| compound | space group | method | result |
|---|---|---|---|
| AgBa2 | Pnma | r2SCAN | barium 5p occupation number per atom 6.0; occupied Ba 5p band center relative to the Fermi level -14.60 eV; silver 4d occupation number per atom 9.9; occupied Ag 4d band center relative to the Fermi level -4.91 eV |
| C10H13N5OS | C2 | r2SCAN+rVV10 | carbon 2p occupation number per atom 2.6; DOS-weighted average of E − E_VBM over occupied C 2p states -5.83 eV; hydrogen 1s occupation number per atom 0.6; DOS-weighted average of E − E_VBM over occupied H 1s states -6.65 eV; oxygen 2p occupation number per atom 4.2; DOS-weighted average of E − E_VBM over occupied O 2p states -5.00 eV |
| Ag2IrLaO6 | P2_1/c | r2SCAN | iridium 5d occupation number per atom 6.0; occupied Ir 5d band center relative to the Fermi level -5.31 eV; oxygen 2p occupation number per atom 4.8; occupied O 2p band center relative to the Fermi level -3.29 eV |
| AlLaO3 | P2_1/c | r2SCAN | lanthanum 5d occupation number per atom 1.1; DOS-weighted average of E − E_VBM over occupied La 5d states -1.92 eV; lanthanum 4f occupation number per atom 0.2; DOS-weighted average of E − E_VBM over occupied La 4f states -1.03 eV; aluminum 3p occupation number per atom 0.7; DOS-weighted average of E − E_VBM over occupied Al 3p states -2.51 eV |
| Li12UN6 | R-3 | r2SCAN | uranium 6d occupation number per atom 2.2; DOS-weighted average of E − E_VBM over occupied U 6d states -2.58 eV; uranium 5f occupation number per atom 2.7; DOS-weighted average of E − E_VBM over occupied U 5f states -1.06 eV; nitrogen 2p occupation number per atom 4.5; DOS-weighted average of E − E_VBM over occupied N 2p states -1.42 eV |
| CoF5La | C2/c | r2SCAN+U | lanthanum 5d occupation number per atom 0.9; DOS-weighted average of E − E_VBM over occupied La 5d states -4.35 eV; lanthanum 4f occupation number per atom 0.2; DOS-weighted average of E − E_VBM over occupied La 4f states -3.63 eV; cobalt 3d occupation number per atom 7.1; DOS-weighted average of E − E_VBM over occupied Co 3d states -2.11 eV |
| KAlBr4 | Pnna | r2SCAN+rVV10 | potassium 3p occupation number per atom 6.0; DOS-weighted average of E − E_VBM over occupied K 3p states -11.83 eV; aluminum 3p occupation number per atom 1.6; bromine 4p occupation number per atom 5.5; DOS-weighted average of E − E_VBM over occupied Br 4p states -1.32 eV |
| Sc2MgIn3 | Cmmm | r2SCAN | scandium 3d occupation number per atom 2.0; occupied Sc 3d band center relative to the Fermi level -1.24 eV; indium 5s occupation number per atom 1.2; occupied In 5s band center relative to the Fermi level -5.58 eV; indium 5p occupation number per atom 2.5; occupied In 5p band center relative to the Fermi level -2.57 eV |
| AsBa2Pd6Sb | R-3m | r2SCAN | barium 5p occupation number per atom 6.0; occupied Ba 5p band center relative to the Fermi level -13.84 eV; palladium 4d occupation number per atom 9.4; occupied Pd 4d band center relative to the Fermi level -2.79 eV; antimony 5s occupation number per atom 1.5; occupied Sb 5s band center relative to the Fermi level -10.44 eV |
| Sc2TaWC4 | P2/m | r2SCAN | scandium 3d occupation number per atom 1.8; tantalum 5d occupation number per atom 3.6; tungsten 5d occupation number per atom 4.4; carbon 2p occupation number per atom 3.4; occupied C 2p band center relative to the Fermi level -3.60 eV |
| Ca4RhSn8 | Pmm2 | r2SCAN | rhodium 4d occupation number per atom 8.6; occupied Rh 4d band center relative to the Fermi level -2.72 eV; tin 5s occupation number per atom 1.6; occupied Sn 5s band center relative to the Fermi level -7.11 eV; tin 5p occupation number per atom 2.9; occupied Sn 5p band center relative to the Fermi level -2.44 eV |
| CoPt6Zn | P4/mmm | r2SCAN | cobalt 3d occupation number per atom 7.5; occupied Co 3d band center relative to the Fermi level -2.95 eV; platinum 5d occupation number per atom 9.0; occupied Pt 5d band center relative to the Fermi level -3.52 eV; zinc 3d occupation number per atom 10; occupied Zn 3d band center relative to the Fermi level -7.24 eV |